Computed values

Task: estimate the rev-vdW-DF2//r²SCAN+rVV10 result for the reaction Ru(chd)(CO)3 → Ru(chd)(CO)3* (between the inhibitors; Ru(chd)(CO)3 = tricarbonyl(1,3-cyclohexadiene)ruthenium) at a full inhibitor layer of bis(dimethylamino)dimethylsilane (bound by SiMe2(NMe2)2 → SiC6H17N2* + ½ H2; 1.9 per nm²) on clean Ru(0001) (A = 1.57 nm² per cell) (remark: not checked against measurements; the inhibitors move aside, over an unknown barrier).
Answer: reaction energy to the adsorbed products, relative to the separated reactants -1.37 eV

Q: What does r²SCAN+rVV10//rev-vdW-DF2 give for the reaction C2* → 2 C* on Mo(110) precovered with 10.7 O per nm² (in-plane cell area 1.12 nm²) (remark: not checked against measurements; the layer rearranges into a higher form than its reference, and a lower one may exist; the layer has a lower arrangement that the search missed)?
A: The ΔEr (each adsorbed species calculated separately) is -1.60 eV.